Calculated properties

| Compound | System | Theory | Total spin population on the Mg atoms [electrons] | Total spin population on the N atoms [electrons] | Total spin population on the O atoms [electrons] | Total spin population on the Ti atoms [electrons] |
|---|---|---|---|---|---|---|
| anatase TiO2 | Mg substitutional on Ti neighboring a N substitutional on O, charge 0, spin 1/2, about Cs symmetry | PBEsol on HSE06 geometries | 0.00 | 0.60 | 0.39 | 0.01 |